Computed values

formula, case, functional, remark, absolute change in vacuum-level offset upon doping [eV]
a free-standing (101) film of 6 cation layers cut from tetragonal (P42/nmc) ZrO2, "indexed on a 3.6 × 3.6 × 5.2 Å cell, with 2 H2O taken up on each face, doped with 2 Al for Zr and 1 O vacancy per 45 Å² cell, dopants in the middle layers", r2SCAN on r2SCAN+rVV10 geometries, not checked against measurements; the doped film is only metastable; sensitive to the arrangement of H, 0.60